Simulation summary

monoclinic In5N2AsSb2 (Cm) by N12 → density of states within about 0.2 eV of the Fermi level 0.120 states/eV per atom
monoclinic RbLiMoO4 (Cc), Pd substitutional on Li, 1 in 4 by r²SCAN → substitution energy 4.81 eV
tetragonal UPS (P4/nmm), neutral O in an interstitial position, 24-atom cell, from the pure elements by r²SCAN (remark: doubtful: it includes the strain energy of another functional's geometry) → defect formation energy -2.41 eV
tetragonal PuIn(101) surface (P4/mmm), 10.5 Å film by PBEsol → surface energy 1.00 J/m²